indium zinc oxide (amorphous, 1 In per 3 Zn), Zn atom (bonded to 4 O; 3.62 Å from the defect) at an O vacancy (charge +2; the missing O was bonded to 4 Zn; nearest metals Zn at 1.5 Å, Zn at 1.9 Å, Zn at 2.8 Å, Zn at 2.9 Å and Zn at 3.0 Å) / DFT (r2SCAN) (remark: such values missed their lab check; a learned potential made the glass; includes a lasting rearrangement of the glass) / ⁶⁷Zn NQCC (C_Q): -7.9 MHz / quadrupolar asymmetry parameter η_Q: 0.60
the reactant complex of the gas-phase oxidative addition Ir(EtCp)(CO) + SiH2Cl2 → Ir(SiH2Cl)(EtCp)Cl(CO), triplet / ωB97X-D3(BJ) / entropy difference ΔS vs. free reactants (298 K, 1 bar): -181.9 J/(mol K) / internuclear distance R(Ir–Cl) of the additional bond between the two reactant fragments: 2.89 angstrom / order of the additional iridium-chlorine bond between the two reacting species from Mayer analysis: 0.24 / total Hirshfeld charge of the reactant 1 fragment: 0.30 e / total spin population on the atoms of the first reactant: 1.43
zircon-type hafnium silicate, Ti_Hf, charge -2, spin 1, about Cs symmetry, nucleus: O with 1 Si at 1.59 Å, 1 Hf at 2.00 Å and 1 Ti at 2.71 Å, 2.71 Å from the atom with the most spin / r²SCAN on HSE06 geometries (remark: in a test radical the isotropic part was over 25% off the all-electron value) / isotropic ¹⁷O HFCC: -17.4 MHz / anisotropic part b of the ¹⁷O hyperfine interaction (A∥ = a_iso + 2b): -1.48 MHz
bare aluminum (111) substrate, band of the Al-Si stretch of Si bonded to Al and three C (mixed with the motion of the slab's own bonds; 2 modes per cell) at the reacting site before the step SiMe3* → SiMe2* + Me* (earlier: SiMe3(NMe2) dissociates at its bond to NMe2), cell covering 1.1 square nanometres / DFT-PBEsol (remark: such values missed their lab check in r2SCAN+rVV10) / intensity-weighted average harmonic wavenumber: 349 cm-1
β-Si3N4(0001) slab terminated by 6.0 NH2 and 6.0 NH per square nanometer of surface, Ta atom (in C12H29N3Ta; bonded to 3 N, and to N of the surface) of the adsorbed product of the step N-H* + Ta(NtBu)(NEt2)3 → N-Ta(NtBu)(NEt2)2* + HNEt2, surface coverage 0.67 nm⁻² / r²SCAN on r²SCAN+rVV10 geometries (remark: the product may have lower forms) / Bader charge on Ta in the ground state: 2.44 e / Ta Bader charge (core-hole state, incl. hole charge): 2.20 e / change in adsorbate Bader electron population from the ground state to the core-hole state (overestimates electron transfer): 0.31
hydroxylated (0001) surface of wurtzite ZnO with 5.6 bridging OH groups per nm², C atom (in C2H5; bonded to 2 H and C, and to Zn of the surface) of reacted AlEt3 (split into C4H10Al (on O) and C2H5 (on Zn)), surface coverage 0.92 nm⁻² / r²SCAN on r²SCAN+rVV10 geometries (remark: the slab has an unscreened polarization field; other products may be lower) / Bader charge on C in the ground state: -0.29 e / C Bader charge (core-hole state, incl. hole charge): -1.11 e / change in adsorbate Bader electron population from the ground state to the core-hole state (overestimates electron transfer): 0.36
a Ge dangling bond (backed by two Ge and one O) near the interface of HfO2 on Ge(001), 0.4 Å into the Ge from interface 2, the lower (001) face of Ge against HfO2, total charge 0, reaction: Ge-H → bare Ge + H on a nearby anion / DFT (r2SCAN) (remark: one path at one site in one model; not checked against measurements) / activation barrier in the forward direction: 0.19 eV / reverse energy barrier: 0.99 eV / reaction energy (negative = exothermic): -0.80 eV
[TiO(C3H3O4)(H2O)3]⁺ dissolved in water, distorted octahedral, singlet, ligand bound by 2 carboxyl O, protonated at carboxyl O; ligand, in any protonation state: malonate / B3LYP-D4/C-PCM with no outer waters / bond distance from titanium to the nearest carboxyl oxygen of the ligand: 1.947 angstrom / d_max(Ti–O_carboxyl): 2.365 angstrom / Ti–O(oxido) bond length: 1.627 angstrom / length of the shortest Ti–OH₂ bond: 2.095 angstrom / longest Ti–O(aqua) distance: 2.107 angstrom
tausonite (strontium titanate), Ir_Sr / DD-RSH-CAM (remark: a further charge may be stable) / highest stable charge state: 5 e / minimum stable charge q_min: -1 e
a shorted capacitor of polar (Pca21) ZrO2 (001) between W(110) electrodes, 8 cation planes thick, bcc W strained to fit the film, abrupt single-domain model, polarization counted from cubic fluorite, with 1 O added for each outermost cation at its top interface, polarized toward the top interface / LDA on r²SCAN+rVV10 geometries (remark: not checked against measurements; includes any change in the interface's reconstruction) / uncorrected reaction energy for adding oxygen to the stoichiometric interface from O2 at 0 K: -4.37 eV per O added
2×1-reconstructed (100) face of silicon with one hydrogen atom chemisorbed on every dimer atom, band of the bend of CH bonded to two C (mixed with the C-C stretch of CH bonded to two C; the highest in wavenumber of 9 such; one mode per cell) at the reacting site after the step Si-H* + SiPh(OMe)3 → Si-SiPh(OMe)2* + MeOH, cell covering 1.2 square nanometres / r²SCAN+rVV10 (remark: the product may have lower forms) / band composition (share of the assigned motion): 73 %
bilayer of α-In2Se3-type Al2Te3 (fourfold side down) in AbBcA CbBaC stacking, site letters run upward through the stack, cations lowercase and anions uppercase / optB86b-vdW (remark: not checked against measurements; rough, as the gap is nearly or fully closed) / absolute VBM position (referenced to the vacuum above): -5.666 eV / CBM vs. vacuum (top surface): -5.646 eV